Q: What does r2SCAN meta-GGA give for a (100)-oriented surface of Ag2RuV in P4/nmm, No. 129 (8.8 Å slab)?
A: The work function is 4.19 eV.

Q: What does r2SCAN meta-GGA give for a (11-20)-oriented surface of PtY2Te in R3m, No. 160 (12.4 Å slab)?
A: The work function is 3.36 eV.

Task: estimate the AM05 result for the (010) surface of Zr2VCN2 in Imm2 (4.5 Å film).
Answer: work function 2.29 eV

Task: estimate the r2SCAN meta-GGA result for a (001)-oriented surface of CoIr6Ru5 in Immm, No. 71 (11.3 Å slab).
Answer: work function 5.23 eV

Q: What does r2SCAN meta-GGA give for the (110) surface of MnRuCoSi in F-43m (8.1 Å film)?
A: The work function is 4.58 eV.

Q: What does DFT-LDA give for a (11-20)-oriented surface of SnPt2U in P63/mmc, No. 194 (10.3 Å slab)?
A: The work function is 4.14 eV.

Q: What does DFT-LDA give for the (11-20) surface of Sr2PdCuAs2 in P-6m2 (8.4 Å film)?
A: The work function is 3.93 eV.

Q: What does r2SCAN meta-GGA give for a (010)-oriented surface of SnNb in Cmcm, No. 63 (10.2 Å slab)?
A: The work function is 4.58 eV.